Calculated properties

orthorhombic K₃RbF₈ (Immm) / PBEsol (remark: doubtful: the cell and its end members may not have kept one structure) / ΔE_mix vs. I4/mmm RbF₂ and I4/mmm KF₂: 3.424 meV atom⁻¹